Simulation summary

At the r2SCAN+U level, cubic manganese vanadium oxide MnV2O7 (Pa-3) shows a B_0 of 44 GPa. At the DFT (r2SCAN) level, hexagonal cobalt arsenide Co10As3 (P6_3/mmc) shows a shear modulus of 35 GPa and a tensile modulus of 96 GPa. At the TDDFT on the F centre (PBE0, in an embedded cluster) level, Mg2SeS (Pnma) shows an average TD-DFT excitation energy of the F-center absorption band of 3.05 eV, a TD-DFT energy of the lowest component of the F-centre absorption band of 2.56 eV and a F-center band splitting (TDDFT) of 0.90 eV. According to DFT (r2SCAN), monoclinic silver indium zirconium fluoride AgInZrF8 (Cc) has a shear modulus of 23 GPa and a tensile modulus of 61 GPa. At the r2SCAN+U+rVV10 level, rhombohedral Cr11O15Cl3 (R-3) shows a maximum local moment m_max of 2.43 Bohr magnetons, a saturation magnetisation μ_0M_s of 0.00 T and a min(E_non-FM) − E_FM of -46 meV per magnetic atom. According to hybrid DFT (HSE06), BaCu2SnS4 (P3121) has a formation enthalpy of -0.96 eV atom⁻¹. At the DFT (r2SCAN) level, trigonal tantalum vanadium sulfide Ta3V14S32 (P3m1) (remark: the magnetic order is undecided) shows a total magnetic moment per atom of 0.00 μB/atom. At the G₀W₀@r2SCAN level, orthorhombic rubidium lithium oxide RbLiO (Cmce) shows a theoretical E_g (G0W0) of 4.85 eV.